First-principles data

crystal  system  theory  remark  result
NiBi2 on In2AsP(001)  -  r2SCAN with HSE06 band edges  this method failed its lab check  barrier height Φ$_{Bn}$ 0.05 eV; barrier height Φ$_{Bp}$ 0.71 eV
InGaAs$_2$(001)–lead interface  -  r2SCAN  -  interfacial energy 0.48 J m-2
Pt3Sn(111) on HfO2(001) (tetragonal zirconia structure)  -  r2SCAN+rVV10 with HSE06 band edges  -  barrier height Φ$_{Bn}$ 2.08 eV
potassium chloride (001) covered by indium(101)  -  r2SCAN+rVV10 with HSE06 band edges  -  barrier height Φ$_{Bn}$ 2.89 eV
P6/mmm BaAg5(0001) on Fd-3m MgAl2O4(111)  -  r2SCAN+rVV10 with HSE06 band edges  this method failed a lab check: a barrier's change between two metals on one substrate  barrier height Φ$_{Bn}$ 3.76 eV; barrier height Φ$_{Bp}$ 3.51 eV
silicon(111)–platinum silicide interface, with Ge segregated at the interface  -  r2SCAN with HSE06 band edges  this method failed its lab check  barrier height Φ$_{Bn}$ 0.64 eV; barrier height Φ$_{Bp}$ 0.48 eV
sodium fluoride (110) covered by iridium(111)  -  r2SCAN+rVV10  -  interlayer distance at the interface 2.43 Å
crystalline HfTi on amorphous HfO2  -  r2SCAN with HSE06 band edges  a learned potential made the glass; doubtful  barrier height Φ$_{Bp}$ 4.51 eV
amorphous HfSiO4 on InAs  -  dielectric-dependent PBE0  a learned potential made the glass; this method failed its lab check  theoretical electronic band gap of the insulating layer 7.560 eV
substitutional Se on the Ge site at the TiGe$_2$(010)/Ge(001) interface  1.24×10¹⁴ cm⁻²  r2SCAN  the contact is strongly strained; the reference site may not be converged; an idealized interface; this method failed its lab check  segregation energy from bulk Ge -2.68 eV; segregation energy from bulk TiGe$_2$ -0.88 eV; E(impurity in TiGe$_2$) − E(impurity in Ge) -1.81 eV
CaMg$_2$As$_2$(0001)/trigonal lanthanum oxide (0001)  -  r2SCAN+rVV10 with HSE06 band edges  -  VBM of CaMg$_2$As$_2$ relative to La$_2$O$_3$ 2.58 eV; CBM of CaMg$_2$As$_2$ relative to La$_2$O$_3$ -0.85 eV
nickel ditelluride–1L-Sb$_2$Te$_3$ interface  -  r2SCAN+rVV10 with HSE06 band edges  this method failed a lab check: a barrier's change between two contacts, against spectra  barrier height Φ$_{Bn}$ 0.069 eV; barrier height Φ$_{Bp}$ 0.665 eV